Simulation summary

## B2 TiFe
r2SCAN results
electrical resistivity at 300 K: 6.6 μΩ-cm
expt.: resistivity = 16.7 μΩ cm (CsCl type, 298 K, residual resistivity ratio 8)

## ZrBeC (P6_3/mmc)
r2SCAN results
electrical resistivity at 300 K: 7.3 μΩ-cm

## K2Pt2Ge (Immm)
PBEsol results
electrical resistivity at 300 K: 25.4 μΩ-cm

## calcium (Ca) (I4/mmm)
r2SCAN results
electrical resistivity at 300 K: 9.1 μΩ-cm
expt.: Ca (Fm-3m): resistivity = 3.36 μΩ cm (electrical conductivity)

## LuNiZnSi2 (I-4m2)
r2SCAN results
electrical resistivity at 300 K: 10.7 μΩ-cm

## La2Ni2Te (R-3m)
r2SCAN results
electrical resistivity at 300 K: 82.5 μΩ-cm

## Li3Rh4As (R-3m)
r2SCAN results
electrical resistivity at 300 K: 14.1 μΩ-cm

## CuPdTe2 (P-3m1)
PBEsol results
electrical resistivity at 300 K: 13.6 μΩ-cm

## KAu5 (P6/mmm)
PBEsol results
electrical resistivity at 300 K: 9.4 μΩ-cm

## Ti2Be2C3 (R-3m)
r2SCAN results
electrical resistivity at 300 K: 13.6 μΩ-cm

## scandium monoselenide (ScSe) (P6_3/mmc)
r2SCAN results
electrical resistivity at 300 K: 34.3 μΩ-cm

## LuHfN2 (R-3m)
r2SCAN results
electrical resistivity at 300 K: 12.0 μΩ-cm

## Ti2NbB6 (P6/mmm)
r2SCAN results
electrical resistivity at 300 K: 6.9 μΩ-cm

## SrC6F (P-6m2)
PBEsol results
electrical resistivity at 300 K: 7.3 μΩ-cm

## Zr3B2C2 (R-3m)
r2SCAN results
electrical resistivity at 300 K: 13.3 μΩ-cm

## LuCuAl4 (I4/mmm)
r2SCAN results
electrical resistivity at 300 K: 8.9 μΩ-cm